DFT results

Crystal, Symmetry, Case, Theory, Remark, Result
"Al0.67Sc0.33N (wurtzite), Ca content 4.17% and Hf content 4.17% of cation sites", -, "fully relaxed, single Al28Sc16Hf2Ca2N48 SQS", r2SCAN+rVV10, -, static dielectric constant perpendicular to c at fixed strain 9.79; static dielectric tensor component ε33 at fixed strain 13.54
amorphous In-Ga-Zn oxide (In:Ga:Zn = 2:3:1), -, "O atom (neighbours Ga at 1.90 Å (which has 3 O), Zn at 1.94 Å (4 O), In at 2.13 Å (5 O); 1.94 Å from the defect) at an O vacancy (charge 0; the missing O was bonded to 2 In, 1 Ga and 1 Zn; nearest metals Ga at 1.6 Å, In at 1.7 Å, Zn at 2.1 Å, In at 2.5 Å and In at 3.5 Å), 1 eV broadening, energy scale calibrated to ZnO's measured peak", r2SCAN with a full core hole, such values missed their lab check; a learned potential made the glass, "rising-edge energy at 0.25 Mb in the O K-edge absorption spectrum 531.47 eV; E_centroid (O K-edge XAS, 528–548 eV) 538.20 eV; O K-edge NEXAFS peak position (1st of 3) 533.1 eV; energy of the 2nd of 3 maxima in the oxygen K-edge X-ray absorption spectrum 535.4 eV; energy of the 3rd of 3 peaks in the O K-edge XAS spectrum 540.2 eV"
reaction Al(dmap)(CH3)2* → Al(dmap)(CH3)* + CH3* on Al/Cu-terminated η2-CuAl(001) (axes b < c < a), -, dmap: 1-dimethylamino-2-propoxide, harmonic transition-state theory on optB88-vdW//rev-vdW-DF2, the same calculation in rev-vdW-DF2 missed its lab check on barriers, "log10 of the forward rate constant in s⁻¹ at 200 °C 9.2; log10 of the forward rate constant in s⁻¹ at 300 °C 9.8; log10 of the forward rate constant in s⁻¹ at 400 °C 10.3; log10 kb (s⁻¹ per site, unit coverages) at 300 °C 5.7; log10 of the reactive sticking probability at 300 °C 0.0"
SiO2 on Si3N4, -, added Sb atom (bonded to 3 N at 2.06 to 2.18 Å; 6.6 Å into the amorphous Si3N4 from the interface) at a Si dangling bond (backed by three N) with Sb in place of the Si (charge 0; 6.6 Å into the amorphous Si3N4 from the interface) in a stack, HSE, one small model of the interface, "antimony partial atomic charge (IAO scheme, ground state) 1.24 e"
bare rutile GeO2(110), -, "ordered monolayer of the thiol C18H38S (R-SH → RS* + H*, R = octadecyl, H* on a surface anion), coverage 3.74 molecules nm⁻², 2 per surface cell", rev-vdW-DF2, this kind of calculation missed its lab check; sensitive to the slab's thickness; such changes were mostly too negative, "work function shift ΔΦ on coating (vacuum-level step, excluding band bending) -1.83 eV"
β-Ga2O3 (C2/m) with Ta on 8.33% of the Ga sites (3.2×10²¹ cm⁻³), -, "periodic array of neutral dopants, site beside 6 O, at the undoped r2SCAN lattice, site symmetry m, no spin-orbit coupling", TASK on r2SCAN geometries, "not checked against measurements; dopant states pin the Fermi level, so the carrier count is an estimate", "average energy of the third-lowest majority-spin Ta-d-derived state in the conduction band, referenced to the valence band maximum 6.04 eV; bottom of the third-lowest majority-spin Ta d level in the conduction band (above the valence band edge) 6.00 eV; top of the third-lowest majority-spin Ta d level in the conduction band (above the valence band edge) 6.25 eV; fractional occupation of the third-lowest majority-channel Ta d state in the conduction band 0.0 %; share on Ta of the third-lowest majority-spin Ta d level in the conduction band 75 %"
(0001)-oriented α-Al2O3 with a hydroxylated surface (15.3 bridging OH sites/nm²), -, "band of the symmetric Hf-O stretch of O bonded to two Al and Hf (mixed with the skeletal bend at Al bonded to six O; bend of OH bonded to two Al and Hf; one mode per cell) at the reacting site before the step O-H* + (O)2HfCl2* → (O)3HfCl* + HCl (earlier: HfCl4 binds at O-H and loses Cl as HCl, then the grafted group loses Cl as HCl to another O-H), slab model with a cell area of 1.4 nm²", r2SCAN+rVV10, -, mean bond distance of the stretching bonds 1.903 Å; Cartesian interatomic force constant along the bond 24.4 eV/Å²; participation of the named motion in the band 31 %
amorphous In-Ga oxide (In:Ga = 3:1), -, "O atom (bonded to 3 In and 1 Ga; 3.69 Å from the defect) at interstitial H (charge +1; as a hydroxyl; nearest metals Ga at 2.4 Å, In at 2.6 Å, In at 2.7 Å, In at 3.4 Å and In at 3.6 Å)", HSE06 on r2SCAN geometries, such values missed their lab check; a learned potential made the glass, electric quadrupole coupling constant C_Q of the O-17 nucleus -2.57 MHz
amorphous In-Ga-Zn-O (In:Ga:Zn = 3:2:1), -, "Ga atom (with a share of the trapped electrons; neighbours O at 1.85, 1.94, 2.00 and 2.08 Å; nearest metal In at 2.89 Å; 1.77 Å from the defect) at an O vacancy (charge 0; the missing O was bonded to 2 In, 1 Ga and 1 Zn; nearest metals In at 1.7 Å, Ga at 1.8 Å, Zn at 2.2 Å, In at 2.4 Å and In at 3.4 Å)", r²SCAN, not checked against measurements; a learned potential made the glass; with the core hole its sign may differ, "Ga 1s XPS binding energy shift (initial-state approximation) referenced to the mean of all Ga sites in the defect-free film 0.39 eV; Ga 1s binding energy shift in the initial-state approximation, relative to the same atom without the defect 0.28 eV"
single oxygen vacancy near the interface between (100)-oriented orthorhombic HfO2 and the amorphous SiO2 beneath it, -, "site 5.7 Å deep in the orthorhombic HfO2 layer from interface 2, bound to 3 Hf atoms", r²SCAN, one site in one model; a nearby site is lower; a lower state of another sort isn't counted; the same calculation in HSE06 missed its lab check, "E(+2/+1) − Ev, orthorhombic HfO2 2.87 eV"
atomic Cl adsorbed on Ru/Si-terminated CsCl-type RuSi(110) precovered with 14.4 F per nm², -, 0.97 nm² cell, rev-vdW-DF2, this method missed its lab check on clean surfaces; the surface itself rearranges; the layer rearranges into a lower form than its reference; an adsorbed state may be short-lived; the layer has a lower arrangement that the search missed; the search may have missed a lower arrangement of the layer; may include a further rebuilding of the surface; the layer is metastable, E_ads (negative if bound) -2.15 eV
boron monoarsenide (BAs), F-43m, "sheared along [11-2] on the (111) plane with hydrostatic pressure held at 8 GPa, remaining stresses relaxed, stress and strain referenced to the hydrostatically compressed crystal", r²SCAN, -, true stress in shear at 42% strain 21.7 GPa; true stress in shear at 45.5% strain 21.8 GPa; true stress in shear at 49% strain 21.8 GPa; true stress in shear at 52.5% strain 21.7 GPa; true stress in shear at 56% strain 21.3 GPa
a-HfF4, -, "reaction Hf(OCH3)3* + F* → Hf vacancy + HfF(OCH3)3(g) at a top Hf atom (originally bonded to 6 F), in-plane supercell area: 1.39 nm2", RPBE//r2SCAN+rVV10, not checked against measurements; one site of one small amorphous model, energy change on desorption of the etch product 1.02 eV
InGaZnO4 (space group R3m) doped with 1.4×10²¹ cm⁻³ Sb on 11.1% of the Ga sites, -, "crystal with Ga and Zn in separate layers, periodic array of neutral dopants, at the undoped r2SCAN lattice, a competing form, site symmetry 1", r²SCAN, not checked against measurements, energy relative to the preferred form with site symmetry m 0.01 eV; average Sb nearest-neighbor distance 2.245 Å; minimum nearest-neighbor bond length d_min of Sb 1.991 Å; longest bond distance from Sb to its first coordination shell 3.055 Å; Sb off-centering distance 0.35 Å
"adsorbed Al(CH3)2Cl on Al3Sc(111) (mixed Al/Sc termination, Br precoverage 7.7 nm⁻²)", -, periodic surface cell of 1.16 square nanometres, optB88-vdW//rev-vdW-DF2, the same calculation in rev-vdW-DF2 missed its lab check on clean surfaces; an adsorbed state may be short-lived; it binds differently on the clean surface, "change in adsorbate binding energy from the clean surface (positive = weakened, negative = strengthened) 0.85 eV"
amorphous Ga-Zn oxide (Ga:Zn = 2:1), -, "O atom (bonded to 1 Ga and 2 Zn; 2.72 Å from the defect) at an O vacancy holding one H (charge +1; as H on metal; the missing O was bonded to 2 Ga and 1 Zn; nearest metals Ga at 1.8 Å, Zn at 2.1 Å, Ga at 2.7 Å, Ga at 3.6 Å and Ga at 3.6 Å)", HSE06 on r2SCAN geometries, such values missed their lab check; a learned potential made the glass, electric quadrupole coupling constant C_Q of the O-17 nucleus 5.57 MHz
amorphous In-Ga-Zn-O (In:Ga:Zn = 3:1:1), -, nearest metal to an H on metal at interstitial H (charge -1), r2SCAN ΔSCF, not checked against measurements; a learned potential made the glass; some sites aren't minima in HSE06; some sites include a lasting rearrangement of the glass; most sites probably have a lower form, 1-standard-deviation spread of the In 3d XPS chemical shift over the 18 sites at which that atom is indium 0.18 eV
"N2O/Ni(111), clean surface", -, "coverage 1.20 per nm², reacted: split into N2 (on Ni) and O (on Ni), 1 N-O bond opened", rev-vdW-DF2, the same calculation in r2SCAN+rVV10 missed its lab check; other products may be lower, "adsorption energy with surface reaction, referenced to the gas-phase molecule (exothermic negative) -3.29 eV"
single Rh adatom at an A-type step on Rh(111) with Sn in every other edge site, -, -, transition-state theory on r2SCAN+rVV10 with PBEsol's prefactor, "this method missed its lab check on barriers; the slab's magnetism may be an artefact; the added element's arrangement is assumed; the prefactor is assumed, and may be tenfold off", frequency per pathway of exchange descent at the step edge at 25 °C 2e+10 s⁻¹; frequency per pathway of exchange descent at the step edge at 100 °C 5.9e+10 s⁻¹; frequency per pathway of exchange descent at the step edge at 250 °C 2e+11 s⁻¹
Si4O5N2 (amorphous), -, "reaction Si-N + HBr → Si-Br + H-N of one molecule with one Si-N bond, one representative 1.73 Å bond, attacked Si coordinated by 3 O and 1 N, leaving N by 3 Si at 111° and 117° to that bond", transition-state theory on r2SCAN+rVV10, not checked against measurements; a learned potential made the glass; the highest of 2 saddles; the attacked bond doesn't fully break; no tunnelling or back reaction, "pre-exponential factor including the ZPE term at 25 °C (log10 of the value in s⁻¹) 12.8; log₁₀ k (k in s⁻¹, from the reactant complex, 400 °C) -5.6; log₁₀ k_eff (effective rate per bond in s⁻¹, equilibrium with 1 bar gas, 400 °C) -9.7; pre-exponential factor including the ZPE term at 400 °C (log10 of the value in s⁻¹) 12.3; log₁₀ k (k in s⁻¹, from the reactant complex, 900 °C) 1.9; log₁₀ k_eff (effective rate per bond in s⁻¹, equilibrium with 1 bar gas, 900 °C) -3.2"
a-SiO2 with free OH at 1.4 per nm², -, "reaction Si(OiPr)2* + iPrOH(g) → Si(OiPr)3* + H* (on O) at a top Si atom (originally bonded to 4 O), in-plane supercell area: 1.45 nm2", ωB97M-V//r2SCAN+rVV10, "not checked against measurements; a state may be metastable; another Si also takes a fifth neighbour, which the equation doesn't show; one patch of a glass that a learned potential made; the site is in a strained three-membered ring; the surface is metastable, as it has a lower form", reaction energy for uptake of the ligand -0.70 eV
first intermediate along the aqueous pathway for HF cleavage of the Ga-O bond of GaF2(H2O)-OGa(OH)2(H2O) with H3O⁺ present (Ga2O3 cluster), -, "3 further explicit waters, etchant at 1 mol/L, its parts already together, a path on which the metal first binds the new group; at this point: with the bond whole and a new group other than water on the metal", B3LYP-D4/C-PCM, -, Ga–O distance to the leaving group 1.973 Å
CH3CH2I(ads) → C2H5(ads) + I(ads) on Ir(111) with 1.9 nm⁻² of preadsorbed hexafluoroacetylacetonate, -, "1.61 nm² cell, hfac: hexafluoroacetylacetonate", RPBE//rev-vdW-DF2, the clean surface's cell may differ in width; further bonds break past the saddle, "ETS(covered) − ETS(clean), both relative to the gas phase 0.61 eV"
interstitial H near the Al2O3/In-terminated InP(001) interface, -, "0.7 Å into the amorphous Al2O3 from interface 2, the lower cation-terminated (001) face of InP against Al2O3, bonded to 1 O at charge +1, bonded to 1 In at charge -1, Fermi level at the VBM of InP, against H2 molecules", r²SCAN, one site in one model; includes a wider rearrangement of the stack; its depth differs with its charge; not checked against measurements, formation energy for a defect charge of +1 -1.26 eV